HSE06 hybrid DFT gives GaAlAsSb (space group #10) (same cell size and shape as GaAlPSb) a theoretical band gap of 0.00 eV. BEEF-vdW predicts that Pb$_4$SO$_7$ (space group #146) has a theoretical band gap of 0.00 eV. r2SCAN meta-GGA predicts that AlB2-type CrB$_2$ (space group #191) (ε$_{biax}$ = +3% in the (0001) plane, all other strains zero) has a theoretical band gap of 0.00 eV. As measured, unstrained CrB2 (P6/mmm) has a band gap of 0 eV (a metal, no gap). HSE06 hybrid DFT predicts that Ag2ZnSnS3Te (space group Cm) (+3% shear strain between [100] and [010]) has a theoretical band gap of 0.96 eV. DFT (PBEsol) predicts that Pb$_2$Sn$_2$STe$_3$ (space group #99) has a theoretical band gap of 0.00 eV. HSE06 hybrid DFT predicts that NaAg$_3$HfS$_4$ (space group #44) has a theoretical band gap of 2.35 eV. optB88-vdW predicts that PtPdNi$_2$SiGe$_3$ (space group #6) has a theoretical band gap of 0.00 eV. LDA+SOC predicts that B11 TiAu (under biaxial strain of +2% in the (001) plane) has a theoretical band gap of 0.00 eV. GW (G₀W₀@r²SCAN) gives GaBP$_2$ (space group #156) (ε$_{biax}$ = +1.6% in the (11$\bar{2}$0) plane, all other strains zero) a theoretical band gap of 1.00 eV. r²SCAN-L predicts that HCdOF (space group Pmn21) has a theoretical band gap of 2.18 eV. HSE06 hybrid DFT predicts that BeZn$_4$S$_3$Se$_2$ (space group #160) has a theoretical band gap of 2.74 eV. HISS predicts that TiSn$_3$SSe$_7$ (space group #156) has a theoretical band gap of 1.10 eV. DFT (PBEsol) predicts that CaBiAsO6 (space group P312) has a theoretical band gap of 1.74 eV. GW (G₀W₀@PBE) gives matlockite-type BiOBr a theoretical band gap of 3.18 eV. When it is measured, the band gap is 2.75 eV (indirect). HSE06 hybrid DFT predicts that Rb$_2$Al$_2$Se$_3$S (space group #1) (at a pressure of 1 GPa) has a theoretical band gap of 3.90 eV. rev-vdW-DF2 gives Ca$_2$CrI$_6$ (space group #162) (at a pressure of 1 GPa) a theoretical band gap of 0.00 eV.